Simulation summary

GaAlP2 in R3m, neutral Ga vacancy, under +4.5% of biaxial strain in the (0001) plane ({111} on the underlying cubic axes), 28-atom cell, from the pure elements
functional: DFT-PBEsol
energy of formation: 4.61 eV

Mo2SSe3 in P3m1, neutral Mo interstitial, 24-atom cell
functional: GFN1-xTB (tight binding)
calculated energy separation between the highest filled and lowest empty states: 0.000 eV

SnSSe in C2/m, sheet, 2 layers
functional: DFT-HSE06
ionization potential: 6.69 eV

Cd3HgSTe3 in R3m
functional: PET-OMat-S+D3(BJ) (machine-learned potential)
bulk elastic modulus: 36 GPa

PdNi<sub>4</sub> in R-3m
functional: MACE-MPA-0 (machine-learned potential)
Hill-averaged shear modulus G<sub>H</sub>: 87.62 GPa
modulus of elasticity (Hill average): 229.8 GPa
single-crystal elastic constant C11: 342.4 GPa
single-crystal elastic constant C12: 150.8 GPa
single-crystal elastic constant C13: 121.5 GPa
single-crystal elastic constant C33: 354.8 GPa

Th<sub>2</sub>Ga in I4/mcm, neutral v<sub>Th</sub>, 24 atoms/cell
functional: r²SCAN+D3(BJ)-ATM+SOC
density of states N(E) averaged over approximately E<sub>F</sub> ± 0.4 eV: 1.058 states/eV per atom

Al2NP in P3m1, (11-20) surface, 3.5 Å film
functional: DFT (LDA)
ionization potential: 5.86 eV

SrHBr (strontium hydride bromide) in P4/nmm, neutral Br<sub>i</sub>, 24 atoms/cell
functional: HSE06@PBE
remark: doubtful: a label or description may not fit the structure that was computed
calculated widest gap in the density of states around E<sub>F</sub>: 2.936 eV
calculated energy separation between the highest filled and lowest empty states: 1.415 eV
M<sub>tot</sub> per cell: 1 Bohr magnetons
maximum site-projected spin moment: 0.054 Bohr magnetons